[HSE] Cs24Pr7YSb16O48 (space group P-3m1, No. 164) (remark: 4f levels left out): computed bandgap energy = 3.95 eV
[r²SCAN] Hf2ZrN4 (space group Pnma, No. 62): cell volume per atom = 11.6 Å^3/atom
[HSEsol] Pt7Ge(SO4)8 (space group P-1): computed bandgap energy = 3.16 eV
[the study of a defect (r2SCAN, against HSE06's band edges)] Ca4GeN4 (space group P2_1/c, No. 14), Al at an interstitial site (Al_i): energy of formation of the defect with the Fermi energy at the gap centre, in the growth limit that favours it = 2.81 eV, interstitial formation energy at mid-gap (elemental reference) = 0.42 eV